First-principles data

Task: estimate the r2SCAN result for tetragonal (P42/nmc) Hf0.5Zr0.5O2 with La on 12.5% of the cation sites and compensating vacancies on 3.12% of the O sites (stress-free, one quasi-random Hf14Zr14La4O62 cell) (remark: not checked against measurements; the tetragonal cell is distorted, and is tetragonal only on average).
Answer: short lattice constant of the pseudocubic cell 5.171 Å, second-longest pseudocubic lattice parameter 5.188 Å and pseudocubic long-axis length 5.189 Å

Q: What does PBEsol give for Y-doped tetragonal (P42/nmc) ZrO2 with Y on 6.25% of cation sites and compensating vacancies on 1.56% of O sites (+2% biaxial strain relative to the polar phase's (111) plane, lowest-energy orientation for this phase, one Zr30Y2O63 SQS cell) (remark: not checked against measurements; the tetragonal cell is distorted, and is tetragonal only on average)?
A: The short lattice constant of the pseudocubic cell is 5.119 Å, the second-longest pseudocubic lattice parameter is 5.128 Å and the pseudocubic long-axis length is 5.222 Å.

Q: What does r2SCAN give for Ag-substituted m-phase ZrO2 (P21/c) with an Ag cation fraction of 6.25% and a compensating O-vacancy fraction of 4.69% (zero stress, one Zr30Ag2O61 special quasirandom structure (SQS)) (remark: not checked against measurements)?
A: The short lattice constant of the pseudocubic cell is 5.161 Å, the second-longest pseudocubic lattice parameter is 5.220 Å and the pseudocubic long-axis length is 5.346 Å.

Task: estimate the LDA result for monoclinic (P21/c) HfO2 with Ca on 6.25% of the cation sites and compensating vacancies on 3.12% of the O sites (clamped to the polar phase's (001) plane at +2% biaxial strain, in its own lowest orientation, one quasi-random Hf30Ca2O62 cell) (remark: not checked against measurements).
Answer: short lattice constant of the pseudocubic cell 5.080 Å, second-longest pseudocubic lattice parameter 5.094 Å and pseudocubic long-axis length 5.294 Å